* ordered PtGe0.25Si0.75 (Pmc21): optB88-vdW (remark: doubtful: it includes the strain energy of another functional's geometry) ΔE_f -0.5 eV/atom
* ferroelectric orthorhombic ZrO2: PBE (remark: doubtful: it includes the strain energy of another functional's geometry) ΔE_f -3.4 eV/atom; vs experimental value: ZrO2 (monoclinic, P21/c): formation enthalpy -258.5 kcal/mol (298 K)
* PbZrO3 (P4mm): PBEsol ΔE_f -2.5 eV/atom
* ThCd2 (P6/mmm): PBEsol ΔE_f -0.2 eV/atom
* CuBiCl4 (C2/m): PET-MAD-S 1.6+D3(BJ) (machine-learned potential) ΔE_f -0.9 eV/atom
* Y2HgZrO6 (P21/c): PBE ΔE_f -2.8 eV/atom
* GaB3N2P2 (Pmm2): MACE-MPA-0+D3(BJ) (machine-learned potential) ΔE_f -0.1 eV/atom
* ordered ZrSe0.5Te1.5 (P-3m1): PBE (remark: doubtful: it includes the strain energy of another functional's geometry) ΔE_f -0.9 eV/atom
* WNbAlC (P-3m1): PBE (remark: doubtful: it includes the strain energy of another functional's geometry) ΔE_f -0.3 eV/atom
* Mg2AsI (P3m1): LDA (remark: doubtful: it includes the strain energy of another functional's geometry) ΔE_f -0.9 eV/atom
* LiAgF2 (R-3m): PET-MAD-S 1.6 (machine-learned potential) ΔE_f -2.2 eV/atom
* Hf2Te2P, sheet: PBEsol ΔE_f -1.0 eV/atom
* MgHgZn2O4 (P3m1): PBE ΔE_f -1.4 eV/atom
* Ga2AlBAs4 (Pm): LDA (remark: doubtful: it includes the strain energy of another functional's geometry) ΔE_f -0.1 eV/atom
* SbNbC2 (P63mc): rev-vdW-DF2 ΔE_f 0.8 eV/atom
* TlInS2-III (P63/mmc): AM05 (remark: doubtful: it includes the strain energy of another functional's geometry) ΔE_f -0.5 eV/atom